Calculations on a missing Ba atom in cubic BaSnO$_3$ in Pm-3m with r2SCAN with HSE06 band edges yield a free-to-bound emission linewidth at room temperature (electron capture in charge state -1) of 0.57 eV.

Calculations on a single phosphorus impurity atom in Fe$_6$Ge$_5$ in C2/m with r2SCAN (remark: it replaces Ge; with a chemical potential of 0.0 eV for the replaced atom) yield a solution energy E$_{sol}$ (elemental solute reference) of -0.49 eV.

With RPA+ on HSE06's orbitals, we obtain for interstitial Na (Na$_{\mathrm{i}}$) diffusion in Ge (q=+1) a 3D migration barrier of 0.97 eV.

With r2SCAN with HSE06 band edges, we obtain for a missing Li atom in K$_2$LiAlH$_6$ in R-3m (remark: further charges may be stable) a (+/−) CTL above the VBM of 1.59 eV and a (+/−) CTL below the CBM of 2.09 eV.

With HSE06, we obtain for Al-site Ca in alpha-Al$_2$O$_3$ in R-3c (remark: another spin is within 0.1 eV) a net magnetic moment of the defect with charge +2 of 3 μ_B.

With r2SCAN+rVV10, we obtain for a neutral missing Al atom in Sr$_3$Al$_2$As$_4$ in C2/c (Al-rich chemical potentials) an unrelaxed defect formation energy of 4.22 eV and a ΔM$_{net}$ of 1 μ_B.

Calculations on Hf-site Ba adjacent to Hf-site Lu in monoclinic HfO$_2$ with HSE06 (remark: the host may rearrange around Ba_Hf–Lu_Hf(0); the host may rearrange around Ba_Hf(0)) yield a complex binding energy (energy cost of separating the pair) for neutral defects of 0.66 eV.

With r2SCAN, we obtain for Mg$_3$ZnO$_4$ in P4/mmm a cell volume per atom of 9.4 Å³ per atom.